HSE06 gives GaLa₂Se (R3̄m, #166) a D(E) averaged from about 0.2 eV below to about 0.2 eV above EF of 0.374 states/eV per atom. HSE06 predicts that CaMg2Ni2 (I4/mmm) has a D(E) averaged from about 0.2 eV below to about 0.2 eV above EF of 0.341 states/eV per atom. r2SCAN predicts that SnAuCa₂ (P4/mmm, #123) has a D(E) averaged from about 0.2 eV below to about 0.2 eV above EF of 0.409 states/eV per atom, a direction-averaged Drude plasma frequency of 5.711 eV, a Drude plasma frequency for light polarized in the basal plane of 6.562 eV, a c-axis Drude plasma frequency of 3.421 eV, a product of resistivity and electron mean free path, averaged over directions of 14.19 10⁻¹⁶ Ω m² and a ρ0λ within the basal plane of 10.70 10⁻¹⁶ Ω m². PBEsol predicts that GaLa₂MgN (P4/mmm, #123) has a D(E) averaged from about 0.2 eV below to about 0.2 eV above EF of 0.423 states/eV per atom, a G_VRH of 46.58 GPa, a Hill-averaged Young's modulus of 115.8 GPa, a stiffness matrix element C11 of 161.6 GPa, a stiffness matrix element C12 of 25.36 GPa and a stiffness matrix element C13 of 50.03 GPa.